Computed values

We ran LDA on r2SCAN+rVV10 geometries on a free-standing (101) film of 6 cation layers cut from tetragonal (P42/nmc) ZrO2 (indexed on a 3.6 × 3.6 × 5.2 Å cell, with 2 H2O taken up on each face, doped with 1 Si for Zr per 45 Å² cell, dopants in the second cation layer) (remark: the same calculation in r2SCAN+rVV10 missed its lab check) and found that its segregation energy relative to the film center (negative = favorable) is -0.799 eV per Si.